Simulation summary

Within DFT (r2SCAN), GaIn₅P₂Sb₄ [Cm] is found to have a maximum zone-centre vibrational frequency of the computational cell of 313.2 cm-1. Within PET-OMAD-S (machine-learned potential), Al₂AuAg [P4mm] is found to have a maximum zone-centre vibrational frequency of the computational cell of 324.1 cm-1. Within DFT (r2SCAN), ZrRb₂ClI₅ [I4mm] is found to have a maximum zone-centre vibrational frequency of the computational cell of 310.1 cm-1. Within DFT (r2SCAN), Pb₂Rh [Fm3̄m] is found to have a maximum zone-centre vibrational frequency of the computational cell of 131.4 cm-1.